Simulation summary

intermetallic TaPt [P4/nmm], neutral tantalum-site vacancy, 32-atom supercell, Pt-rich conditions; TM (remark: doubtful: it includes the strain energy of another functional's geometry); E_f 2.98 eV
scandium silver germanide Sc₃Ag₄Ge₂ [P31m], neutral antisite silver on the scandium sublattice, 27-site supercell, all Δμ = 0 relative to the elemental phases; PET-MAD-S 1.6 (machine-learned potential); E_f 2.40 eV
Sc₂C₃N₆ [C2/m], neutral scandium-site vacancy, 33-site supercell, all Δμ = 0 relative to the elemental phases; HSE06 (remark: doubtful: it includes the strain energy of another functional's geometry); E_f 10.87 eV
GaInAsSb [P1], neutral antisite arsenic on the gallium sublattice (next to 3 As and 1 Sb), 32-site supercell, all Δμ = 0 relative to the elemental phases; GGA-PBEsol; E_f 1.42 eV
intermetallic LaPd₅Al₂ [I4/mmm], neutral lanthanum-site vacancy, 32-site supercell, all Δμ = 0 relative to the elemental phases; HSE06 (remark: doubtful: it includes the strain energy of another functional's geometry); E_f 4.40 eV
intermetallic Mg₁₄GaSn [P6̄m2], neutral antisite gallium on the magnesium sublattice (next to 2 Ga and 10 Mg), 32-site supercell, all Δμ = 0 relative to the elemental phases; r²SCAN; E_f -0.13 eV
GaY₆As₂Se₃ [C2/m], neutral antisite gallium on the selenium sublattice (site 1 of 2), 36-site supercell, all Δμ = 0 relative to the elemental phases; MS-PBEl (remark: doubtful: it includes the strain energy of another functional's geometry); E_f 2.95 eV
intermetallic Y₂FeIrGa₄ [Amm2], neutral antisite iron on the gallium sublattice (next to 1 Fe, 1 Ga and 2 Ir), 32-site supercell, all Δμ = 0 relative to the elemental phases; MACE-MPA-0 (machine-learned potential) (remark: not the ground state); E_f 1.12 eV
intermetallic W₂Mo₇Pt₃ [Pm], neutral antisite platinum on the tungsten sublattice, 24-site supercell, all Δμ = 0 relative to the elemental phases; PET-MAD-S 1.6 (machine-learned potential); E_f -1.48 eV
Cd5ZnTe6 [Pm], neutral H interstitial, 24-atom cell, from the pure elements; BLYP (remark: doubtful: it includes the strain energy of another functional's geometry); E_f 1.92 eV
palladium bismuth arsenide Pd₇BiAs₂ [Fmmm], neutral palladium-site vacancy (12-fold site), 30-site supercell, all Δμ = 0 relative to the elemental phases; r²SCAN; E_f 0.80 eV
zirconium vanadium oxide ZrVO₄ [C2/m], neutral oxygen-site vacancy (site 1 of 4), 36-site supercell, all Δμ = 0 relative to the elemental phases; r2SCAN+rVV10 (remark: doubtful: it includes the strain energy of another functional's geometry); E_f 5.88 eV
yttrium scandium indium nitride YSc₆InN₈ [R3m], neutral nitrogen-site vacancy (site 1 of 8), 48-site supercell, all Δμ = 0 relative to the elemental phases; MACE-MPA-0 (machine-learned potential); E_f 3.32 eV
LaScRhSi2 [I-4m2], neutral Rh-on-Sc antisite, 25-atom cell, from the pure elements; AM05 (remark: doubtful: it includes the strain energy of another functional's geometry); E_f -0.36 eV
BaLaAuTe3 [Cmcm], neutral Au vacancy, 36-atom cell, from the pure elements; HSE06 (remark: doubtful: it includes the strain energy of another functional's geometry); E_f 1.27 eV
Hf2PtSe3Te3, neutral Te vacancy (site 1 of 3) in a sheet, 27-atom cell, from the pure elements; r2SCAN+SOC (remark: doubtful: it includes the strain energy of another functional's geometry); E_f 1.12 eV
Co4AgSe8 [I-4m2], neutral Se vacancy (3-fold site), 26-atom cell, from the pure elements; GGA-PBEsol; E_f 1.93 eV
InAl3As3Sb [Amm2], neutral Al-on-As antisite (next to 3 Al and 1 In), 32-atom cell, from the pure elements; GGA-PBEsol; E_f 2.95 eV
intermetallic La₆RhZn₂ [P6̄2m], neutral zinc-site vacancy, 27-site supercell, all Δμ = 0 relative to the elemental phases; HSE06 (remark: doubtful: it includes the strain energy of another functional's geometry); E_f 1.09 eV
Ge₄SSeTe₂ [R3m], neutral selenium-site vacancy, 32-site supercell, all Δμ = 0 relative to the elemental phases; GGA-PBEsol; E_f 1.82 eV
indium lead iodide InPb₂I₅ [Fmmm], neutral iodine-site vacancy (14-fold site), 32-site supercell, all Δμ = 0 relative to the elemental phases; HSE06 (remark: doubtful: it includes the strain energy of another functional's geometry); E_f 2.13 eV
gold silicide Au₆Si [P4/mmm], neutral gold-site vacancy (site 2 of 3), 28-atom supercell, Si-rich conditions; HSE06 (remark: doubtful: it includes the strain energy of another functional's geometry); E_f 0.58 eV
La2Zr2GeO9 [C2/m], neutral Ge-on-Zr antisite (site 1 of 2), 28-atom cell, from the pure elements; GGA-PBEsol; E_f 4.83 eV
Ga₂SSe₂ [I4₁md], neutral sulfur-site vacancy, 30-site supercell, all Δμ = 0 relative to the elemental phases; r2SCAN+D4+SOC (remark: doubtful: it includes the strain energy of another functional's geometry); E_f 2.84 eV